The reaction NH2(g) + H* → NH3(g) (abstraction by a radical) at a surface N atom on InN(000-1) with adsorbed H (H on 3 of every 4 surface atoms, 1.30 nm² slab cell) was studied in r2SCAN+rVV10, where its transition-state interatomic distance of the N–H bond made in the reaction equals 1.27 Å, its TS bond length of the N–H bond that is cleaved equals 1.24 Å and its lower bound on the imaginary frequency of the transition state equals 1470 cm-1.
The etch step *NH + HF(g) → F (on 1 Mo) + *NH-H (HF splitting its H-F bond; once the site has reacted with 1 HF) on bare beta-Mo2N(001) (1.44 nm^2 surface supercell) was studied in r2SCAN+rVV10 (remark: r2SCAN+rVV10's magnetism here may be an artefact; the saddle covers only a later part of the step; the surface is metastable, as it has a lower form), where its r(N-H) at the TS, bond formed equals 2.07 Å, its F-H separation at the saddle point (bond broken in the reaction) equals 0.96 Å and its lower bound on the imaginary frequency of the transition state equals 506 cm-1.